Be₂Pt (Fddd, orthorhombic) | r²SCAN | formation energy -0.7 eV per atom
BaHfIr5B2 (P4/mmm) | GGA-PBE | formation energy -0.6 eV per atom
TiEuBO₅ (C2/c, monoclinic) | r²SCAN | formation energy -3.0 eV per atom
Sn (P6/mmm) | r²SCAN | formation energy 0.1 eV per atom [measured: Sn (gray, Fd-3m): formation enthalpy = -2 kJ/mol (298.15 K)]
TiFe₇O₁₂ (Cm, monoclinic) | r²SCAN+U | formation energy -1.9 eV per atom
Ni₃CuO₄ (Cmmm, orthorhombic) | r²SCAN | formation energy -1.0 eV per atom
KFe2F7 (Cmc21) | r²SCAN+U | formation energy -2.7 eV per atom
FeOF (Cmmm) | r²SCAN+U | formation energy -2.0 eV per atom